At the r2SCAN level, the point defect Alᵢ in amorphous In–Ga–Zn–O (14.3 at.% In, 14.3 at.% Ga, 14.3 at.% Zn and 57.1 at.% O) (mean over sites) (remark: the same calculation in HSE06 failed its lab check; a learned potential made the glass; only 1 of 6 sites gave a value) shows a (3+/2+) level relative to the valence band maximum of 1.72 eV, a (2+/+) level relative to the valence band maximum of 1.19 eV and a (3+/+) level relative to the valence band maximum of 1.46 eV.

At the r2SCAN level, the point defect Bᵢ in amorphous Hf–O (33.3 at.% Hf and 66.7 at.% O) (mean over sites) (remark: the same calculation in HSE06 failed its lab check; a learned potential made the glass) shows a (3+/2+) level relative to the valence band maximum of 3.61 eV, a (2+/+) level relative to the valence band maximum of 2.94 eV and a (3+/+) level relative to the valence band maximum of 3.27 eV.